Calculated properties

| Compound | Case | Theory | Remark | Result |
|---|---|---|---|---|
| Ru(Me-amd)2(CO)2 adsorbed on Ru(10-15) precovered with 17.7 Si per nm² | 1.69 nm² cell, Me-amd: N,N'-dimethylacetamidinate | optB88-vdW//rev-vdW-DF2 | the same calculation in rev-vdW-DF2 missed its lab check on clean surfaces; the layer is metastable | E_ads (negative if bound) -2.58 eV |
| EtSH adsorbed on 4H-SiC(000-1), with one H on each top C atom | non-dissociative adsorption, θ = 1.02 nm⁻² | HSE06-D3//r2SCAN+rVV10 | not checked against measurements | adsorption energy E_ads (negative = exothermic) -0.40 eV |
| Rh(C2H4)2(acac) adsorbed on Rh(211) precovered with 1.7 acac per nm² | 1.78 nm² cell, acac: acetylacetonate | r2SCAN+rVV10//rev-vdW-DF2 | the same calculation in rev-vdW-DF2 missed its lab check on clean surfaces; the slab's lower magnetic state isn't used | E_ads (negative if bound) -2.01 eV |
| TiF4 adsorbed on the Al-terminated Al3Ti(110) surface pre-covered by 17.1 H nm⁻² | surface cell area 1.4 nm² | r2SCAN+rVV10//rev-vdW-DF2 | the same calculation in rev-vdW-DF2 missed its lab check on clean surfaces; the search may have missed a lower arrangement of the layer | E_ads (negative if bound) -1.19 eV |
| CH3/RhAl(110) adsorption system (Al/Rh-terminated, precovered with 15.8 Rh atoms nm⁻²) | surface cell area 1.01 nm² | RPBE//rev-vdW-DF2 | the same calculation in rev-vdW-DF2 missed its lab check on clean surfaces | E_ads (negative if bound) -1.68 eV; adsorption energy penalty vs. the clean surface (positive = weaker binding) -0.33 eV |
| SiH3CH3 on Ni/Si-terminated NiSi(111) with 1.3 iPr-amd nm⁻² preadsorbed | 1.54 nm² cell, iPr-amd: N,N'-diisopropylacetamidinate | rev-vdW-DF2 | this method missed its lab check on clean surfaces; an adsorbed state may be short-lived | E_ads (negative if bound) -0.44 eV |
| ScI3 adsorbed on the mixed aluminum/scandium-terminated (111) face of Al3Sc already covered with 5.2 iodine atoms per square nanometer | surface cell area 1.16 nm² | rev-vdW-DF2 | this method missed its lab check on clean surfaces; an adsorbed state may be short-lived | E_ads (negative if bound) -0.84 eV; adsorption energy penalty vs. the clean surface (positive = weaker binding) 2.76 eV |
| MoCl4 adsorbed on Si-terminated Mo3Si(110) precovered with 8.9 Si per nm² | 1.35 nm² cell | optB88-vdW//rev-vdW-DF2 | the same calculation in rev-vdW-DF2 missed its lab check on clean surfaces | E_ads (negative if bound) -2.13 eV |
| MoCl5 adsorbed on fluorinated anatase TiO2(101), with 5.2 terminal F and 5.2 bridging F per nm² | coverage 0.86 per nm², intact | rev-vdW-DF2//r2SCAN+rVV10 | not checked against measurements; the gap nearly closes, so it's sensitive to the cell and method | adsorption energy E_ads (negative = exothermic) -0.56 eV |
| chd adsorbed on Mo(110) precovered with 5.3 Br per nm² | 1.12 nm² cell, chd: 1,3-cyclohexadiene | r2SCAN+rVV10//rev-vdW-DF2 | the same calculation in rev-vdW-DF2 missed its lab check on clean surfaces; the layer rearranges into a higher form than its reference, and a lower one may exist | E_ads (negative if bound) -1.67 eV; adsorption energy penalty vs. the clean surface (positive = weaker binding) 1.37 eV |
| HCN adsorbed on RuAl(110) exposing both Al and Ru atoms | - | RPBE//rev-vdW-DF2 | the same calculation in rev-vdW-DF2 missed its lab check | E_ads (negative if bound) -1.48 eV; formation energy relative to CH4(g), NH3(g) and H2(g) 1.73 eV |
| acetic acid adsorbed on AlN(0001), with three F for every four top Al atoms | non-dissociative adsorption, θ = 1.00 nm⁻² | HSE06-D3//r2SCAN+rVV10 | not checked against measurements; the slab has an unscreened polarization field; a bond of the surface opens | adsorption energy E_ads (negative = exothermic) -3.06 eV |
| HI adsorbed on Ir(111) precovered with 1.9 (Cp) per nm² | 1.61 nm² cell | RPBE//rev-vdW-DF2 | the same calculation in rev-vdW-DF2 missed its lab check on clean surfaces; the layer rearranges into a lower form than its reference | E_ads (negative if bound) 0.07 eV |
| SiF4 on Si0.5Ge0.5(100) with mixed Si–Ge dimers, OH on the Si end and H on the Ge end, on alternate sides of the row | non-dissociative adsorption, θ = 0.82 nm⁻² | HSE06-D3//r2SCAN+rVV10 | not checked against measurements; one random arrangement of the alloy | adsorption energy E_ads (negative = exothermic) -0.42 eV |
| SiH3N(CH3)2 adsorbed on Ni-terminated δ-Ni2Si(100) (axes b < a < c) precovered with 2.9 CH2CHCH2 per nm² | surface cell area 1.05 nm² | r2SCAN+rVV10//rev-vdW-DF2 | the same calculation in rev-vdW-DF2 missed its lab check on clean surfaces; the layer rearranges into a higher form than its reference, and a lower one may exist; it may split as it lands | E_ads (negative if bound) -1.64 eV |
| adsorbed CHCNH2 on θ-CuAl2(101) with mixed Al/Cu termination | - | r2SCAN+rVV10//rev-vdW-DF2 | the same calculation in rev-vdW-DF2 missed its lab check | E_ads (negative if bound) -2.75 eV; formation energy relative to CH4(g), NH3(g) and H2(g) 2.84 eV |
| Co(Me-amd)2 adsorbed on Si-terminated CoSi2(111) precovered with 16.1 Si per nm² | 1.49 nm² cell, Me-amd: N,N'-dimethylacetamidinate | rev-vdW-DF2 | this method missed its lab check on clean surfaces | E_ads (negative if bound) -3.91 eV; adsorption energy penalty vs. the clean surface (positive = weaker binding) 0.19 eV |
| acetic acid adsorbed on fluorinated wurtzite ZnO(0001), with 5.6 bridging F per nm² | non-dissociative adsorption, θ = 0.92 nm⁻² | r2SCAN+rVV10 | not checked against measurements; the slab has an unscreened polarization field; at best metastable, as a reacted form is lower in r2SCAN+rVV10 | adsorption energy E_ads (negative = exothermic) -1.60 eV |
| SiCl4 adsorbed on Ru/Si-terminated CsCl-type RuSi(110) precovered with 3.1 PF3 per nm² | 0.97 nm² cell | RPBE//rev-vdW-DF2 | the same calculation in rev-vdW-DF2 missed its lab check on clean surfaces | E_ads (negative if bound) 0.30 eV; adsorption energy penalty vs. the clean surface (positive = weaker binding) -0.10 eV |
| ZnEt2 adsorbed on GaN(10-10), with one F on each top Ga and one H on each top N | non-dissociative adsorption, θ = 1.01 nm⁻² | HSE06-D3//r2SCAN+rVV10 | not checked against measurements | adsorption energy E_ads (negative = exothermic) -0.87 eV |
| BF3 adsorbed on hydroxylated β-Ga2O3(010), with 5.8 terminal OH and 5.8 bridging OH per nm² | coverage 0.73 per nm², intact | r2SCAN+rVV10 | not checked against measurements; a bond of the surface opens | adsorption energy E_ads (negative = exothermic) -1.67 eV |
| InMe3 adsorbed on hydroxylated monoclinic ZrO2(001), with 7.5 bridging OH per nm² | non-dissociative adsorption, θ = 0.93 nm⁻² | r2SCAN+rVV10 | not checked against measurements | adsorption energy E_ads (negative = exothermic) -1.18 eV |
| CoCp(CO)2 adsorbed on a free monolayer of WSe2 | non-dissociative adsorption, θ = 0.66 nm⁻² | ωB97M-V//r2SCAN+rVV10 | not checked against measurements | adsorption energy E_ads (negative = exothermic) -0.60 eV |
| TaCl5 adsorbed on bare bixbyite In2O3(111) | coverage 0.56 per nm², intact | RPBE-D3//r2SCAN+rVV10 | not checked against measurements; partly dissociated, with a bond stretched by over 18%; at best metastable, as a reacted form is lower in r2SCAN+rVV10 | adsorption energy E_ads (negative = exothermic) -2.43 eV |
| atomic I on tetragonal-phase MoSi2(112), Si termination, precovered by 4.0 PF3 groups per nm² | surface cell area 1.24 nm² | RPBE//rev-vdW-DF2 | the same calculation in rev-vdW-DF2 missed its lab check on clean surfaces; the layer rearranges into a lower form than its reference; an adsorbed state may be short-lived; the layer has a lower arrangement that the search missed; the search may have missed a lower arrangement of the layer | E_ads (negative if bound) -2.15 eV |
| Co(CO)4 adsorbed on Co/Si-terminated CoSi(100) precovered with 2.6 N(CH3)2 per nm² | 1.17 nm² cell | RPBE//rev-vdW-DF2 | the same calculation in rev-vdW-DF2 missed its lab check on clean surfaces; an adsorbed state may be short-lived; it may split as it lands | E_ads (negative if bound) -1.03 eV |
| trimethylchlorosilane (TMCS) on a bare (110)-oriented GaP substrate | non-dissociative adsorption, θ = 0.80 nm⁻² | HSE06-D3//r2SCAN+rVV10 | the same calculation in r2SCAN+rVV10 missed its lab check | adsorption energy E_ads (negative = exothermic) -0.81 eV |
| SiCl4 adsorbed on the silicon-terminated (112) face of tetragonal WSi2 already covered with 4.8 chlorine atoms per square nanometer | surface cell area 1.24 nm² | r2SCAN+rVV10//rev-vdW-DF2 | the same calculation in rev-vdW-DF2 missed its lab check on clean surfaces | E_ads (negative if bound) -0.28 eV; adsorption energy penalty vs. the clean surface (positive = weaker binding) 0.14 eV |
| NH2 on α-cristobalite SiO2 (101) with 4.9 Si-H groups per square nanometre | non-dissociative adsorption, θ = 0.61 nm⁻² | HSE06-D3//r2SCAN+rVV10 | not checked against measurements; at best metastable, as a reacted form is lower in r2SCAN+rVV10 | adsorption energy E_ads (negative = exothermic) -0.14 eV |
| Al(hfac)(CH3)2 adsorbed on Al/Cu-terminated η2-CuAl(001) (axes b < c < a) | hfac: hexafluoroacetylacetonate | RPBE//rev-vdW-DF2 | the same calculation in rev-vdW-DF2 missed its lab check | E_ads (negative if bound) -0.69 eV; formation energy referenced to solid Al and gas-phase CH4, H2O, HF and H2 10.35 eV |
| hydroxylated monoclinic HfO2(-111) with 2.3 terminal OH, 2.3 bridging OH and 2.3 H2O per nm², with C2H4 adsorbed | non-dissociative adsorption, θ = 0.76 nm⁻² | RPBE-D3//r2SCAN+rVV10 | not checked against measurements | adsorption energy E_ads (negative = exothermic) -0.40 eV |
| SiH2(NEt2)2 adsorbed on bare rutile SnO2(110) | non-dissociative adsorption, θ = 0.58 nm⁻² | r2SCAN+rVV10 | not checked against measurements; depends on the slab's thickness; at best metastable, as a reacted form is lower in r2SCAN+rVV10 | adsorption energy E_ads (negative = exothermic) -1.98 eV |